Calculated properties

formula & case & functional & ⁹Be hyperfine eigenvalue with the smallest magnitude [MHz] & middle in absolute value of the three ⁹Be principal hyperfine couplings [MHz] & largest-magnitude principal ⁹Be hyperfine value [MHz] \\
\hline
diamond (carbon) & defect pair of a substitutional beryllium dopant and a substitutional nitrogen dopant, charge +1, spin 1, about C3v symmetry, nucleus: Be with 1 N at 1.59 Å and 3 C at 1.71 Å, part of the defect, 1.71 Å from the atom with the most spin & HSE06 & 1.29 & 1.29 & 6.96 \\
monoclinic gallium oxide & defect pair of a beryllium dopant on a gallium site and a chlorine dopant on an oxygen site, charge +1, spin 1/2, on the Ga site with 4 O at a mean 1.84 Å and the O site with 3 Ga at a mean 1.91 Å, about C1 symmetry, nucleus: Be with 3 O at 1.57 to 1.68 Å and 1 Cl at 2.15 Å, part of the defect, 1.68 Å from the atom with the most spin & HSE06 & 0.71 & 3.83 & 4.36 \\
wurtzite aluminum nitride & defect pair of a beryllium dopant on an aluminum site and a germanium dopant on an aluminum site, charge +1, spin 1/2, about C1 symmetry, nucleus: Be with 3 N at 1.70 to 1.77 Å, part of the defect, 2.56 Å from the atom with the most spin & HSE06 & 0.32 & 2.15 & 2.21 \\